DFT results

With HSE, we obtain for HfBi2BaO6 in R3 a mean atomic volume of 16.3 Å³/atom.